Compound  Space group  System  Functional  Orientationally averaged effective hole mass (harmonic average) [m₀]  lab value
Sr3Zr2SnO9  #123  at the lattice parameters of Sr3Ti2SnO9  PBE  1.236  -
PbS  Cmcm  -  LDA  0.190  PbS (halite, Fm-3m): hole mass 0.1 m_e (density-of-states)